Computed values

- (112) symmetric tilt grain boundary about the [1$\bar{1}$0] axis in θ-CuAl$_{2}$, with S replacing Al, 1.21 at/nm² of solute: DFT (PBEsol) (remark: not checked against measurements; may include another fault beside the boundary; a lower structure may exist) energy of segregation from the same kind of site in bulk CuAl$_{2}$ to the most stable site (negative if bound) -0.42 eV